Simulation summary

crystal & space group & case & functional & net magnetic moment [μB per atom] \\
\hline
gadolinium(III) hydride & P6$_3$/mmc & +2% biaxial strain in the (0001) plane, other dimensions held & mBEEF & 1.75 \\
TaMnRh$_6$ & P4/mmm & - & r2SCAN & 0.47 \\
UPdAs$_2$ & P4/nmm & - & HSE06 & 0.42 \\
Ba$_2$Cu$_2$NiO$_2$Se$_2$ & I4/mmm & - & AM05 & 0.03 \\